{"compound": "hexagonal YH3O3", "system": "(0001) face, t_film = 8.7 Å", "method": "HSE12s", "computed energy gap [eV]": 5.65}
{"compound": "Zr12Mn2CuAu", "space_group": "#65", "method": "vdW-DF3-opt2", "computed energy gap [eV]": 0.00}